DFT results

At the r²SCAN level, Cl occupying an Al site at the coincidence-site-lattice Σ3 (112)[1$\bar{1}$0] symmetric tilt boundary in L1_2 Al$_{3}$Sc (solute coverage of one atom per 1.64 nm²) (remark: not checked against measurements) shows a segregation energy at the most stable site, relative to a substitutional site in bulk Al$_{3}$Sc (negative = favorable segregation) of -1.52 eV.